DFT results

Mg2SeTe (space group I-42d) / DFT-r2SCAN / minimum optical phonon frequency ω<sub>min</sub> at the Γ point (imaginary modes negative): 67.70 1/cm / directionally averaged lattice thermal conductivity κ<sub>L</sub> at 300 K: 11.16 W/(m K) / κ<sub>ph</sub>(300 K) perpendicular to the c axis: 11.21 W/(m K) / κ<sub>L</sub> along the c axis at 300 K: 11.04 W/(m K) / κ<sub>l</sub>,avg (300 K, no isotope scattering): 11.73 W/(m K)